DFT results

hybrid DFT (HSE06) run on ZrTe₅, 2D form (remark: doubtful: the step to a band edge, which was taken from another method's bands, may not hold here) finished: computed electronic band gap = 0.0 eV